Computed values

Q: What does DFT-r2SCAN give for Ga substituting for Cd in Y2CdGe2 (space group P4/mbm) (1 in 6)?
A: The electronic density of states near the Fermi level (within about 0.4 eV) is 0.272 states/eV per atom.

Task: estimate the optPBE-vdW result for Au substituting for Pd (site 2 of 4) in YV2Pd9 (space group P4/mmm) (1 in 18).
Answer: electronic density of states near the Fermi level (within about 0.4 eV) 0.767 states/eV per atom, spin polarisation near the Fermi level 69.32 %, total magnetization of the cell 4.869 Bohr magnetons and largest local magnetic moment (spin contribution) 1.314 Bohr magnetons